DFT results

formula & case & theory & remark & result \\
\hline
H$_{2}$F$_{3}$⁻-induced splitting of Si(CH$_{3}$)(NH$_{2}$)$_{2}$-NHSiH$_{3}$ (SiCN model cluster) at its Si–N bond under aqueous conditions & 3 additional explicit water molecules, 1 M etchant, associative pathway, not the lowest path found & ωB97M-V/C-PCM//B3LYP-D4 & this method missed its lab check; rough, as a constrained structure stands in for a saddle; ωB97M-V's Si-N barriers are far below those from measured etch rates & Gibbs energy barrier at 25 °C (largest rise from the reactants or any minimum reached first) 41.4 kJ/mol \\
corner-site Si(OH)-Si bond of a Si10 cluster model of H-terminated Si(111), oxidized in water by ClO⁻ & +3 explicit H₂O, c(etchant) = 1 mol/L, stepwise oxidation, alternative to the most favorable path found & ωB97M-V/SMD//B3LYP-D4 & this method missed its lab check; only the oxidant's O transfer was searched, and its Cl transfer may be much faster & Gibbs energy barrier at 25 °C (largest rise from the reactants or any minimum reached first) 54.7 kJ/mol \\
aqueous oxidation of the Si-Si bond of SiH2-SiH2 in the ring SiH2(SiH2)5 (a cluster model of amorphous silicon) by H2O2 & +3 explicit H₂O, c(etchant) = 1 mol/L, stepwise oxidation, alternative to the most favorable path found & r2SCAN-D4/SMD//B3LYP-D4 & this method missed its lab check & Gibbs energy barrier at 25 °C (largest rise from the reactants or any minimum reached first) 91.2 kJ/mol \\
the aqueous cleavage of the Cd-Se bond of Cd(OH)(H2O)2-SeH (a cluster model of CdSe) by acid hydrolysis with H3O⁺ & 3 further explicit waters, etchant at 1 mol/L, hydrolysis & PBE0-D3(BJ)/SMD//B3LYP-D4 & this method missed its lab check; a structure keeps a stray imaginary mode; the metal has fewer neighbors than in many solids, so may react far more easily than its film; the metal may hold too few waters; ωB97M-V's barriers on metals are below measured ones & Gibbs energy barrier at 25 °C (largest rise from the reactants or any minimum reached first) 51.4 kJ/mol; log10 of the Eyring rate per bond in s⁻¹ (25 °C, 1 mol/L of etchant) 3.8 \\
aqueous cleavage of the Si-O bond of Si(OH)F2-OH by two HF & 3 more waters included explicitly, 1 mol dm⁻³ etchant with its components already associated, proceeds associatively & ωB97M-V/SMD//B3LYP-D4 & this method missed its lab check & Gibbs energy barrier at 25 °C (largest rise from the reactants or any minimum reached first) 39.6 kJ/mol; log10 of the Eyring rate per bond in s⁻¹ (25 °C, 1 mol/L of preassociated etchant) 5.9 \\
the aqueous cleavage of the Ge-Ge bond of Ge(GeH3)(OH)2-GeH3 (a cluster model of germanium) by water & 1 further explicit water, in pure water, an alternative to the lowest path found, direct path with no adduct & r2SCAN-D4/SMD//B3LYP-D4 & this method missed its lab check; ωB97M-V's barriers for Ge and SiGe are far above those from measured etch rates & Gibbs energy barrier at 25 °C (largest rise from the reactants or any minimum reached first) 151.2 kJ/mol \\
Si-C bond breaking by aqueous F⁻/NH$_{4}$⁺ etchant in the Si(OH)F$_{2}$-CH$_{3}$ cluster model of low-k carbon-doped oxide & 3 more waters included explicitly, 1 mol dm⁻³ etchant with its components already associated, proceeds associatively & PBE0-D3(BJ)/SMD//B3LYP-D4 & this method missed its lab check & Gibbs energy barrier at 25 °C (largest rise from the reactants or any minimum reached first) 153.0 kJ/mol; log10 of the Eyring rate per bond in s⁻¹ (25 °C, 1 mol/L of preassociated etchant) -14.0 \\
H$_{3}$O⁺-promoted hydrolysis of the Si–O bond in the Al silicate model cluster SiF$_{3}$-OAl(OH)$_{2}$(H$_{2}$O) in water & explicit solvation by 3 further H2O, 1 mol dm⁻³ etchant, by an associative mechanism & LC-ωPBE-D3(BJ)/SMD//B3LYP-D4 & this method missed its lab check; the metal has fewer neighbors than in many solids, so may react far more easily than its film; the metal may hold too few waters; forms with a further bridge, which can be much lower, were left out & Gibbs energy barrier at 25 °C (largest rise from the reactants or any minimum reached first) 43.6 kJ/mol; log10 of the Eyring rate per bond in s⁻¹ (25 °C, 1 mol/L of etchant) 5.2 \\
H$_{3}$PO$_{4}$ attack on a Ge(OH)$_{3}$-OGe(OH)$_{3}$ cluster representing GeO$_{2}$ with Ge–O bond rupture in aqueous medium & with 1 more explicit water and 1 M etchant, adduct-forming associative path & ωB97M-V/SMD//B3LYP-D4 & this method missed its lab check & Gibbs energy barrier at 25 °C (largest rise from the reactants or any minimum reached first) 40.2 kJ/mol; log10 of the Eyring rate per bond in s⁻¹ (25 °C, 1 mol/L of etchant) 5.7; log10 of the second-order Eyring rate constant per bond in L mol⁻¹ s⁻¹ (25 °C, dilute limit) 7.1 \\
HF$_{2}$⁻-induced splitting of Zr(OH)$_{3}$-OZr(OH)$_{3}$ (ZrO$_{2}$ model cluster) at its Zr–O bond under aqueous conditions & explicit solvation by 3 extra H2O, etchant conc. 1 M, alternate mechanism to the lowest found, via initial addition of the new ligand to the metal & ωB97M-V/C-PCM//B3LYP-D4 & this method missed its lab check; the metal has fewer neighbors than in many solids, so may react far more easily than its film; the metal may hold too few waters; ωB97M-V's barriers on metals are below measured ones; forms with a further bridge, which can be much lower, were left out & Gibbs energy barrier at 25 °C (largest rise from the reactants or any minimum reached first) 44.7 kJ/mol \\
aqueous oxidation of the Si-P bond of SiH2(OH)-PH2 (a cluster model of phosphorus-doped silicon) by H2O2 with HCl & microsolvated with 3 more H2O, 1 mol/L etchant, pre-formed etchant complex, alternative route, oxidation in several steps & ωB97M-V/SMD//B3LYP-D4 & this method missed its lab check & Gibbs energy barrier at 25 °C (largest rise from the reactants or any minimum reached first) 100.6 kJ/mol \\
breaking of the Si–H bond in SiH$_{3}$-H by aqueous NH$_{2}$O⁻ & explicit solvation by 3 further H2O, 1 mol dm⁻³ etchant, by an associative mechanism & PBE0-D3(BJ)/SMD//B3LYP-D4 & this method missed its lab check & Gibbs energy barrier at 25 °C (largest rise from the reactants or any minimum reached first) 63.9 kJ/mol; log10 of the Eyring rate per bond in s⁻¹ (25 °C, 1 mol/L of etchant) 1.6 \\
aqueous-phase HF attack cleaving the B–O linkage of a B(OH)$_{2}$-OSi(OH)$_{3}$ cluster representing borosilicate glass & explicit solvation by 2 further H2O, 1 mol dm⁻³ etchant, by an associative mechanism & PBE0-D3(BJ)/SMD//B3LYP-D4 & this method missed its lab check & Gibbs energy barrier at 25 °C (largest rise from the reactants or any minimum reached first) 57.6 kJ/mol; log10 of the Eyring rate per bond in s⁻¹ (25 °C, 1 mol/L of etchant) 2.7 \\
aqueous wet-etch step cleaving the Ti-N bond of Ti(OH)$_{3}$-NH$_{2}$ with HO$_{2}$⁻ as an intact O-O-bonded species, Ti(OH)$_{3}$-NH$_{2}$ representing the oxidised surface of Ti nitride & 1 M etchant, 3 more waters treated explicitly, bond from the metal to the incoming group forms first & PBE0-D3(BJ)/SMD//B3LYP-D4 & this method missed its lab check; the metal has fewer neighbors than in many solids, so may react far more easily than its film; the metal may hold too few waters; ωB97M-V's barriers on metals are below measured ones & Gibbs energy barrier at 25 °C (largest rise from the reactants or any minimum reached first) 26.7 kJ/mol; log10 of the Eyring rate per bond in s⁻¹ (25 °C, 1 mol/L of etchant) 8.1 \\
aqueous-phase oxidation of Cd(OH)(H$_{2}$O)$_{2}$-TeH (a model cluster for CdTe) with H$_{2}$O$_{2}$ at the Cd-Te bond & 3 additional explicit water molecules, 1 M etchant, stepwise oxidation & ωB97M-V/SMD//B3LYP-D4 & this method missed its lab check; B3LYP-D4 and ωB97M-V disagree, so the saddle may be misplaced; probably too high, as this functional overestimates saddles with a long O-O bond; the metal has fewer neighbors than in many solids, so may react far more easily than its film; the metal may hold too few waters; ωB97M-V's barriers on metals are below measured ones & Gibbs energy barrier at 25 °C (largest rise from the reactants or any minimum reached first, even off the path) 100.9 kJ/mol; log10 of the Eyring rate per bond in s⁻¹ (25 °C, 1 mol/L of etchant) -4.9 \\
aqueous cleavage of the In-O bond of In(OH)2(H2O)-OGa(OH)2(H2O) (a cluster model of an oxide of In, Ga, Zn or Sn, such as IGZO or ITO) by F⁻ & 1 M etchant, 3 more waters treated explicitly, bond from the metal to the incoming group forms first & ωB97M-V/C-PCM//B3LYP-D4 & this method missed its lab check; the metal has fewer neighbors than in many solids, so may react far more easily than its film; the metal may hold too few waters; ωB97M-V's barriers on metals are below measured ones; forms with a further bridge, which can be much lower, were left out & Gibbs energy barrier at 25 °C (largest rise from the reactants or any minimum reached first) 33.9 kJ/mol \\
TaO(OH)$_{2}$–OTaO(OH)$_{2}$ + H$_{3}$O⁺(aq) (Ta–O acid hydrolysis, Ta$_{2}$O$_{5}$ cluster model) & 2 additional explicit water molecules, 1 M etchant, hydrolysis & r2SCAN-D4/SMD//B3LYP-D4 & this method missed its lab check; rough, as its top isn't a saddle; the metal has fewer neighbors than in many solids, so may react far more easily than its film; the metal may hold too few waters; ωB97M-V's barriers on metals are below measured ones; forms with a further bridge, which can be much lower, were left out & Gibbs energy barrier at 25 °C (largest rise from the reactants or any minimum reached first) 55.4 kJ/mol; log10 of the Eyring rate per bond in s⁻¹ (25 °C, 1 mol/L of etchant) 3.1 \\
the aqueous cleavage of the Si-N bond of Si(OH)3-NH2 (a cluster model of silicon nitride) by HF2⁻ & 6 further explicit waters, etchant at 1 mol/L, associative path & ωB97M-V/SMD//B3LYP-D4 & this method missed its lab check; ωB97M-V's Si-N barriers are far below those from measured etch rates & Gibbs energy barrier at 25 °C (largest rise from the reactants or any minimum reached first) 23.9 kJ/mol; log10 of the Eyring rate per bond in s⁻¹ (25 °C, 1 mol/L of etchant) 8.6; log10 of the second-order Eyring rate constant per bond in L mol⁻¹ s⁻¹ (25 °C, dilute limit) 8.6 \\
aqueous cleavage of the Ge-Ge bond of Ge(OH)2-Ge on an edge of a ten-atom cage cut from germanium and capped with H, as on a (100) face (a cluster model of germanium) by HF2⁻ & 3 additional explicit H₂O, etchant at 1 mol L⁻¹, alternative pathway (direct, no adduct) rather than the lowest found & ωB97M-V/C-PCM//B3LYP-D4 & this method missed its lab check; ωB97M-V's barriers for Ge and SiGe are far above those from measured etch rates & Gibbs energy barrier at 25 °C (largest rise from the reactants or any minimum reached first) 112.4 kJ/mol \\
aqueous cleavage of the Si-O bond of Si-OH at a corner of the cube Si8O12, whose other corners bear H (a cluster model of SiO2) by water & associative mechanism in pure water, 3 extra explicit H2O, alternative to the lowest-energy path found & ωB97M-V/SMD//B3LYP-D4 & this method missed its lab check & Gibbs energy barrier at 25 °C (largest rise from the reactants or any minimum reached first) 97.5 kJ/mol \\
the aqueous cleavage of the Si-O bond of Si(OH)2F-OSi(OH)3 (a cluster model of SiO2) by water (helped by HF) & 3 further explicit waters, etchant at 1 mol/L, associative path & r2SCAN-D4/SMD//B3LYP-D4 & this method missed its lab check & Gibbs energy barrier at 25 °C (largest rise from the reactants or any minimum reached first) 49.0 kJ/mol; log10 of the Eyring rate per bond in s⁻¹ (25 °C, 1 mol/L of etchant) 4.2 \\
the aqueous oxidation of the Si-C bond of SiF3-CH2SiH3 (a cluster model of SiC or SiCO) by HO2⁻ & 3 further explicit waters, etchant at 1 mol/L, multistep oxidation & PBE0-D3(BJ)/SMD//B3LYP-D4 & this method missed its lab check & Gibbs energy barrier at 25 °C (largest rise from the reactants or any minimum reached first, even off the path) 122.5 kJ/mol; log10 of the Eyring rate per bond in s⁻¹ (25 °C, 1 mol/L of etchant) -8.7 \\
aqueous cleavage of the Si-O bond of Si(OH)2-O in the ring Si(OH)2O(SiH2O) (a cluster model of strained SiO2) by HF2⁻ with NH4⁺ & 3 more waters included explicitly, 1 mol dm⁻³ etchant with its components already associated, proceeds associatively & r2SCAN-D4/SMD//B3LYP-D4 & this method missed its lab check & Gibbs energy barrier at 25 °C (largest rise from the reactants or any minimum reached first) 17.2 kJ/mol; log10 of the Eyring rate per bond in s⁻¹ (25 °C, 1 mol/L of preassociated etchant) 9.8 \\
the aqueous cleavage of the Si-N bond of SiF3-NHSi(CH3)3 (a cluster model of SiCN) by HF with H3O⁺ & 3 further explicit waters, etchant at 1 mol/L, its parts already together, an alternative to the lowest path found, associative path & ωB97M-V/SMD//B3LYP-D4 & this method missed its lab check; rough, as a constrained structure stands in for a saddle; ωB97M-V's Si-N barriers are far below those from measured etch rates & Gibbs energy barrier at 25 °C (largest rise from the reactants or any minimum reached first) 82.4 kJ/mol \\